Computed values

Calculations on a free-standing (011) slab of polar orthorhombic (Pca21) ZrO₂ with 8 cation layers (biaxially strained by +1.5%, positive and negative faces capped with OH⁻ and H⁺ respectively, 1 of each per 39 Å² cell, polar axis [001]) with HSE06 on r2SCAN+rVV10 geometries (remark: not checked against measurements; sensitive to the arrangement of H; the k-mesh can miss a band edge) yield an ionisation energy of the positively polarised face of 7.71 eV, an E_vac − E_VBM at the negative polar surface of 6.14 eV, an EA of the positively polarized surface of 3.10 eV, a χ (P⁻ surface) of 1.52 eV and a calculated E_gap (counting any surface states) of 4.6 eV.
Calculations on Pmn21-HfO₂ (polar orthorhombic) as a freestanding (101) slab 6 cation layers thick (indexed on a 3.4 × 5.1 × 3.8 Å cell, 1×2 cell, with 1 × (O²⁻ added on the positive face and O²⁻ taken off on the negative face) per 52 Å² cell) with r2SCAN+rVV10 (remark: not checked against measurements; it may have no barrier to the lower form; only metastable; the k-mesh can miss a band edge) yield an ionisation energy of the positively polarised face of 7.84 eV, an E_vac − E_VBM at the negative polar surface of 7.27 eV, an EA of the positively polarized surface of 4.20 eV, a χ (P⁻ surface) of 3.63 eV and a calculated E_gap (counting any surface states) of 3.6 eV.
With r2SCAN+rVV10, we obtain for a substrate-free Hf₀.₅Zr₀.₅O₂ film 6 cation layers thick, cut parallel to the (100) plane of the antipolar Pbca crystal (indexing cell: 10.0 × 5.2 × 5.1 Å, cation order: alternating Hf/Zr planes, biaxial strain: -3%, adsorbates: none) (remark: the same calculation in HSE06 missed its lab check; it may have no barrier to the lower form; only metastable; the k-mesh can miss a band edge) an ionisation potential from the bulk valence band maximum averaged over the two faces of 8.12 eV.
With HSE06 on r2SCAN+rVV10 geometries, we obtain for an unsupported 6-cation-layer slab model of the rutile (P42/mnm) TiO₂ (101) surface (biaxially strained by +2%, no adsorbates) (remark: not checked against measurements; the k-mesh can miss a band edge) an ionization energy averaged over both surfaces of 7.61 eV, a mean of the top- and bottom-surface EAs of 4.00 eV and a calculated E_gap (counting any surface states) of 3.6 eV.